{"formula": "bare Ta(110)", "case": "ordered monolayer of the phosphonic acid C12H24F3O3P (R-PO(OH)2 → RPO3H* + ½ H2, R = 12,12,12-trifluorododecyl), 4.35 molecules per nm², 1 per cell", "xc": "BEEF-vdW on rev-vdW-DF2 geometries", "remark": "this kind of calculation missed its lab check; such changes were mostly too negative", "change in work function on coating [eV]": -0.62}
{"formula": "reaction Rh(C2H4)2(acac)* → Rh(CH3C(O)CHC(CH2)O)(C2H4)2* + H* on Rh(111) precovered with 7.6 CO per nm²", "case": "1.57 nm² cell, acac: acetylacetonate", "xc": "rev-vdW-DF2", "C-H distance in the transition state (breaking bond) [Å]": 1.53, "magnitude of the transition state's imaginary frequency (rigid slab) [cm-1]": 874, "net Bader charge on the adsorbate in the transition state [e]": 0.09, "zero-point correction to the forward barrier [eV]": -0.16}
{"formula": "reaction SiF* → F* + Si* on Si-terminated tetragonal WSi2(112) precovered with 12.1 O per nm²", "case": "1.24 nm² cell", "xc": "harmonic transition-state theory on optB88-vdW//rev-vdW-DF2", "remark": "the same calculation in rev-vdW-DF2 missed its lab check on clean surfaces' barriers; the surface itself rearranges; the layer rearranges into a higher form than its reference, and a lower one may exist; an adsorbed state may be short-lived; may include a further rebuilding of the surface", "log10 of the forward rate constant in s⁻¹ (200 °C)": 7.6, "log10 of the forward rate constant in s⁻¹ (300 °C)": 8.4, "log10 of the forward rate constant in s⁻¹ (400 °C)": 9.1}
{"formula": "Ge-Si bond breaking by HF₂⁻(aq) in SiGe modeled as a GeH₂F-SiH₃ cluster", "case": "3 further explicit waters, etchant at 1 mol/L, an alternative to the lowest path found, direct path with no adduct", "xc": "PBE0-D3(BJ)/SMD//B3LYP-D4", "remark": "this method missed its lab check; ωB97M-V's barriers for Ge and SiGe are far above those from measured etch rates", "Gibbs energy barrier at 25 °C (largest rise from the reactants or any minimum reached first) [kJ/mol]": 152.3}
{"formula": "β-PbF2(111)", "case": "ligand transfer F* + SiHCl(CH3)2 → Cl* + SiHF(CH3)2, which hands Cl to a top Pb atom (originally bonded to 7 F), 1.35 nm² cell", "xc": "HSE06-D3(BJ)//r2SCAN+rVV10", "remark": "not checked against measurements; may include a rearrangement of the surface", "reaction energy (from the separated reactants to the adsorbed products, before desorption) [eV]": -1.19}
{"formula": "clean ruthenium (0001) surface", "case": "ordered monolayer of the carboxylic acid C19H38O2 (R-COOH → RCOO* + ½ H2, R = octadecyl), 4.54 molecules per nm², 2 per cell", "xc": "r2SCAN+rVV10 on rev-vdW-DF2 geometries", "remark": "this kind of calculation missed its lab check; such changes were mostly too negative", "change in work function on coating [eV]": -1.65}
{"formula": "solid Gd(bipy)(S2CNEt2)3", "case": "molecular crystal, space group P21/c, 4 formula units per primitive cell", "xc": "r2SCAN+rVV10//rev-vdW-DF2", "remark": "the same calculation in rev-vdW-DF2 missed its lab check on differences between like compounds", "static sublimation energy (no vibrations) [kJ/mol]": 274.9, "sublimation enthalpy at 298 K (estimated as the static energy minus 2RT) [kJ/mol]": 270.0}
{"formula": "Si(CH₃)₃(OC(CH₃)(CHC(CH₃)(O)))* → acac* + Si(CH₃)₃* on Ni(111)", "case": "acac: acetylacetonate", "xc": "rev-vdW-DF2", "remark": "not checked against measurements", "reaction energy (each species adsorbed separately) [eV]": 0.19}
{"formula": "H-covered buckled-dimer Si₀.₅Ge₀.₅(100)-p(2×2) (6.5 H per nm², starting from the bare surface)", "case": "reaction H(g) → H(surface), 1.23 nm² cell", "xc": "rev-vdW-DF2//r2SCAN+rVV10", "remark": "r2SCAN+rVV10 missed its lab check on metals; one random arrangement of the alloy", "mean reaction energy (from zero up to this coverage) [eV]": -3.10}
{"formula": "zinc-blende gallium(III) arsenide", "case": "Be substitutional on Ga paired with a missing As atom (Be_Ga–v_As), charge 0, Cs symmetry, local vibrational mode: the highest of 3", "xc": "r²SCAN", "harmonic wavenumber [cm-1]": 560, "harmonic wavenumber (64-site cell, one k-point) [cm-1]": 563}
{"formula": "β-Si₃N₄(0001) with 6.0 NH₂/nm² and 6.0 NH/nm²", "case": "band of the scissor of NH2 bonded to Si (2 modes per cell) at the reacting site after the step N-H* + Ru(EtCp)(dmpd) → N-Ru(EtCp)* + Hdmpd (dmpd = 2,4-dimethylpentadienyl), 1.5 nm² cell", "xc": "GGA-PBEsol", "remark": "not checked against measurements; the product may have lower forms", "infrared intensity (per cell, field normal to the surface) [km/mol]": 11}
{"formula": "wurtzite GaN", "sg": "P63mc", "case": "Ru on Ga's site, charge +2, spin 1/2, about Cs symmetry, nucleus: N with 1 Ru at 1.88 Å and 3 Ga at 2.02 to 2.07 Å, 1.88 Å from the atom with the most spin", "xc": "r2SCAN on HSE06 geometries", "remark": "in a test radical the isotropic part was over 25% off the all-electron value", "isotropic ¹⁴N hyperfine coupling a [MHz]": 3.44, "axial ¹⁴N hyperfine coupling b (A∥ = a + 2b) [MHz]": 3.99}